First-principles data

| Crystal | Method | Remark | log10(k_∞/k_coll) at 100 °C | log10(k_∞/k_coll) at 200 °C | log10(k_∞/k_coll) at 300 °C | log10(k_∞/k_coll) at 400 °C |
|---|---|---|---|---|---|---|
| the gas-phase insertion RhCl(CO)2 + SiF2 → Rh(SiClF2)(CO)2 | transition-state theory with Eckart tunneling on ωB97M-V//ωB97X-D3(BJ) | this method missed its lab check on rates; in ωB97M-V at 300 °C it's limited by collisions, so only an upper bound; overstated, as the saddle lies below the reactants; may be far slower at low pressure | 0.0 | 0.0 | 0.0 | 0.0 |